Computed values

When HfSn$_2$PtSe$_8$ (hafnium tin platinum selenide) in C2/m is calculated with rSCAN (remark: doubtful), the mean electron mass is 0.31 m_e. We ran GLLB-SC on a sheet of PbCdBr$_4$ (lead cadmium bromide) (under an in-plane biaxial strain of +0.5%) and found that its mean electron mass is 0.64 m_e. When Ge$_4$SSnTe$_4$ in R3m (under biaxial strain of +0.75% in the (11$\bar{2}$0) plane) is calculated with rev-vdW-DF2, the mean electron mass is 0.28 m_e. We ran GGA-PBEsol on O$_8$Si$_2$SnTi in Immm (remark: doubtful) and found that its mean electron mass is 1.93 m_e. When Ga$_3$AlN$_4$ (gallium aluminum nitride) in Pm (P = 4 GPa) is calculated with GGA-PBE, the mean electron mass is 0.22 m_e. When In$_2$Al$_3$As$_5$ (indium aluminum arsenide) in C2 (under biaxial strain of -1.5% in the (001) plane) is calculated with GGA-PBEsol, the mean electron mass is 0.07 m_e. We ran GGA-PBEsol on a sheet of CdSn$_3$O$_4$ (cadmium tin oxide) and found that its mean electron mass is 3.06 m_e. When shcherbinaite (O$_5$V$_2$) is calculated with GGA-PBEsol, the mean electron mass is 2.53 m_e. We ran PW91 on As$_3$B$_2$Ga in Imm2 (under biaxial strain of +0.5% in the (001) plane) and found that its mean electron mass is 0.28 m_e. We ran revPBE+D3(BJ) on Ga$_7$InSSe$_7$ in P3m1 and found that its mean electron mass is 0.12 m_e. When K$_2$Te$_3$ (potassium telluride) in Pnma ([010], [001] shear strain component = +3.6%) is calculated with PBE+D3(BJ), the mean electron mass is 0.20 m_e. When YScTa$_2$O$_8$ (yttrium scandium tantalum oxide) in P2 (-0.8% axial strain in the [010] direction) is calculated with GGA-PBE (remark: doubtful), the mean electron mass is 1.85 m_e. When F$_6$NaP in Fm$\bar{3}$m is calculated with GGA-PBEsol, the mean electron mass is 0.67 m_e. We ran GFN1-xTB (tight binding) on Ge$_5$Si$_9$ in R3m (+1.5% axial strain in the [0001] direction) and found that its mean electron mass is 0.34 m_e. When ScGaO$_3$ (scandium gallium oxide) in P6$_3$/mmc (+2% equibiaxial strain in (0001), other strain components zero) is calculated with GGA-PBEsol, the mean electron mass is 0.36 m_e. When Sc$_2$InGaN$_4$ (scandium indium gallium nitride) in Pmm2 (+1% equibiaxial strain in (001), other strain components zero) is calculated with GGA-PBE, the mean electron mass is 0.32 m_e.